DFT results

Crystal; Symmetry; System; Functional; Calculated band gap [eV]; expt.
Sc2InN3; I4/mmm; +2.25% biaxial strain in the (001) plane; B3LYP; 2.1; -
CuAuPt2; P4/mmm, tetragonal; fixed Ni2AuCu cell; LDA; 0.0; -
BiZr2Sb; R3m, rhombohedral; -; r2SCAN; 0.0; -
Al2NiMo; Fm-3m, cubic; +3% (001) biaxial strain, out-of-plane dimension fixed; HSE06; 0.0; -
palmierite-type Nb2Ba3O8; -; -1.6% (0001) biaxial strain; HSE06; 6.2; -
FeVP; P6_3/mmc, hexagonal; -; HSE06; 0.0; -
Mo2ZrCN2; Imm2, orthorhombic; -; HSE06; 0.0; -
Li3Sn; Fm-3m; at 3 GPa; HSE06; 0.0; -
Cs2SnCl2I2; I4/mmm; +0.8% biaxial strain in the (100) plane; r²SCAN+rVV10; 1.8; unstrained Cs2SnCl2I2 (I4/mmm): optical gap 2.62 eV (powder, diffuse reflectance)
ZnAuPdCa; R3m, rhombohedral; -; r2SCAN; 0.0; -
TaV; P4/mmm; 3 + 3 superlattice; HSE06; 0.0; -
ordered BeS0.2Te0.8; Imm2, orthorhombic; -; HSE06; 2.4; -
TiSi2C3; P6_3mc, hexagonal; +3% axial strain along [0001] at fixed cross-section; r2SCAN; 1.1; -
zinc indium selenide; P-42m, tetragonal; +1% (001) biaxial strain; PBEsol; 0.9; unstrained ZnIn2Se4 (defect chalcopyrite, I-4): band gap 1.82 eV (photoelectric)
rutile SnO2; P42/mnm; -; HSE06; 2.8; band gap 3.5 eV (n-type electrode)
ZnYAl4; P-3m1; on the lattice of MgYAl4; HSE06; 0.0; -